When N on O's site in rutile GeO2 (P42/mnm) (neutral, 1 unpaired electron) is calculated with PBEsol, the shortest N–Ge distance around N (×2) is 1.92 Å, the longitudinal force constant ΦL(N–Ge) for the 2 Ge atoms nearest to N is 11.0 eV/Å², the d(N–Ge) for the 3rd nearest Ge atom is 1.93 Å, the k_stretch(N–Ge) for the 3rd nearest Ge is 10.2 eV/Å², the dNN(N–O) is 2.49 Å and the N–O stretching force constant for the nearest O atom is 6.2 eV/Å².